MoCl5 adsorbed on a full inhibitor layer of trimethoxy(phenyl)silane (bound by SiPh(OMe)3 + H* → SiC8H11O2* + CH4O; 2.1 per nm²) on amorphous SiO2 with 4.1 OH per nm² (1.45 nm² cell) was studied in r2SCAN+rVV10 (remark: one patch of a glass that a learned potential made; the slab has a lower form), where its nearest-neighbour distance from the molecule's Cl to inhibitor H equals 2.70 angstrom, its precursor Mo height above the top non-hydrogen atom of the undisturbed layer equals -0.6 angstrom and its adsorbate net charge from Bader analysis equals -0.03 e.

Within r2SCAN+rVV10, MoCl5 adsorbed on a full inhibitor layer of butanoic acid (bound by nPrCOOH → C4H7O* + O* + ½ H2; 3.9 per nm²) on bare Mo(110) slab (slab cell with a surface area of 1.54 nm²) (remark: the adsorbed precursor is ionized, so this holds only at about one per cell) is found to have a nearest-neighbour distance from the molecule's Cl to inhibitor H of 2.64 angstrom, a precursor Mo height above the top non-hydrogen atom of the undisturbed layer of 1.1 angstrom and an adsorbate net charge from Bader analysis of -0.61 e.

Dichlorobis(cyclopentadienyl)hafnium adsorbed on a full inhibitor layer of bis(dimethylamino)dimethylsilane (bound by SiMe2(NMe2)2 → SiC4H12N* + C2H6N*; 1.3 per nm²) on bare W(110) (1.48 nm² cell) was studied in r2SCAN+rVV10 (remark: the inhibitors move aside, over an unknown barrier), where its nearest-neighbour distance from the molecule's Cl to inhibitor H equals 2.71 angstrom, its precursor Hf height above the top non-hydrogen atom of the undisturbed layer equals 2.6 angstrom and its adsorbate net charge from Bader analysis equals -0.03 e.

TiCl4 adsorbed on a full inhibitor layer of acetic acid (bound by AcOH → C2H3O2* + ½ H2; 5.6 per nm²) on pristine TiN(100) (slab cell with a surface area of 1.78 nm²) was studied in r2SCAN+rVV10 (remark: the adsorbed precursor is ionized, so this holds only at about one per cell), where its nearest-neighbour distance from the molecule's Cl to inhibitor H equals 2.70 angstrom, its precursor Ti height above the top non-hydrogen atom of the undisturbed layer equals 3.3 angstrom and its adsorbate net charge from Bader analysis equals -0.49 e.

Within r2SCAN+rVV10, HfCl4 adsorbed on a full inhibitor layer of butanethiol (bound by BuSH + OH* → C4H9S* + H2O; 5.6 per nm²), less one molecule per cell, on Cu2O(100) with 5.6×10¹⁴ cm⁻² bridging OH (copper native oxide model) (slab cell with a surface area of 1.43 nm²) is found to have a nearest-neighbour distance from the molecule's Cl to inhibitor H of 2.87 angstrom, a precursor Hf height above the top non-hydrogen atom of the undisturbed layer of 2.2 angstrom and an adsorbate net charge from Bader analysis of 0.01 e.